First-principles data

Task: estimate the HSE06 result for oxygen vacancy with incorporated nitrogen near the interface between amorphous Al2O3 and the amorphous InGa3Zn2O8 beneath it (a-InGa3Zn2O8 side of interface 1, d = 2.6 Å) (remark: one site in one model; not checked against measurements).
Answer: binding energy (positive if bound) relative to a free N atom (charge +1 before and after) 4.67 eV, binding energy (positive if bound) relative to a free N atom (charge 0 before and after) 3.89 eV and binding energy (positive if bound) relative to a free N atom (Fermi level at the CBM of amorphous InGa3Zn2O8) 4.75 eV

Task: estimate the r2SCAN result for an O vacancy with added N near the interface of SiO2 on Si3N4 (a-Si3N4 side of interface 1, d = 0.2 Å) (remark: one site in one model; not checked against measurements).
Answer: binding energy (positive if bound) relative to a free N atom (charge 0 before and after) 5.34 eV, binding energy (positive if bound) relative to a free N atom (Fermi level at the VBM of amorphous Si3N4) 5.34 eV and binding energy (positive if bound) relative to a free N atom (Fermi level at mid-gap of amorphous Si3N4) 6.36 eV

Q: What does HISS give for oxygen vacancy with incorporated nitrogen near the interface between amorphous HfO2 and the amorphous In3GaZn2O8 beneath it (a-In3GaZn2O8 side of interface 1, d = 0.5 Å) (remark: one site in one model; not checked against measurements)?
A: The binding energy (positive if bound) relative to a free N atom (charge +1 before and after) is 3.77 eV and the binding energy (positive if bound) relative to a free N atom (charge 0 before and after) is 3.74 eV.

Q: What does HISS give for oxygen vacancy with incorporated nitrogen near the interface between amorphous Al2O3 and the amorphous InGaZn4O7 beneath it (a-InGaZn4O7 side of interface 1, d = 1.0 Å) (remark: one site in one model; includes a wider rearrangement of the stack; not checked against measurements)?
A: The binding energy (positive if bound) relative to a free N atom (charge +1 before and after) is 3.95 eV.